Simulation summary

KInP2S7 (space group C2) by HSE06@PBE => theoretical energy gap 3.13 eV
Co2NiCu2Al5 (space group P4mm), -0.75% biaxial strain parallel to (001) by PBEsol => strain perpendicular to the (001) plane 0.879 %